Simulation summary

compound	symmetry	theory	ΔH_f [eV/atom]
Co2In3	C2/m	r2SCAN meta-GGA	0.08